{"compound": "amorphous InGaZnO4 of low density (5.53 g/cm³)", "system": "Ga atom (bonded to 4 O; 4.00 Å from the defect) at an O vacancy holding one H (charge +1; as H on metal; the missing O was bonded to 1 Ga and 2 Zn; nearest metals Ga at 1.7 Å, Zn at 2.0 Å, Ga at 3.0 Å, Zn at 3.1 Å and Ga at 3.7 Å)", "method": "r2SCAN meta-GGA", "remark": "such values missed their lab check; a learned potential made the glass", "⁷¹Ga quadrupole coupling C_Q (eQV_zz/h) [MHz]": 31.8, "EFG tensor asymmetry": 0.60}